First-principles data

Within r²SCAN+rVV10, rhombohedral S2Sn (R-3m) is found to have an ionization potential of the 2D sheet of 7.11 eV, an E_vac − E_CBM (monolayer) of 5.16 eV, a geometric thickness of one layer (without vdW radii) of 2.93 Å, a single-layer strain on separation from the parent crystal of 0.0 %, an interlayer spacing in the crystal of 6.69 Å and a shortest interatomic distance between layers of 3.75 Å.

Within hybrid DFT (HSE06), a S interstitial in cubic ordered Cd0.25Zn0.75S (P-43m) (remark: further charges may be stable) is found to have a trap level Et − Ev (+2/0) of 0.65 eV and a trap depth Ec − Et (+2/0) of 2.29 eV.